compound & space group & system & theory & remark & phonon thermal conductivity at 300 K with defect-induced force-constant changes but no mass difference [W/m-K] \\
\hline
MgO & Fm$\bar{3}$m, no. 225 & scandium dopant on a magnesium site, defects of charge +1 at 1 × 10²⁰ cm⁻³, no scattering by free electrons or holes & r2SCAN + T-matrix and Boltzmann transport & this method missed its lab check on dopants that give free carriers; the defect's scattering is probably a little low & 50.1 \\